First-principles data

| Formula | Symmetry | System | Theory | Result |
|---|---|---|---|---|
| Pd4BaB(001) surface | Pnma | 17.9 Å film | v2-sregTM | work function 2.98 eV |
| Bi4SnSc5(110) surface | I4/m | 6.6 Å film | DFT (r2SCAN) | density of states within about 0.2 eV of the Fermi level 0.562 states/eV per atom |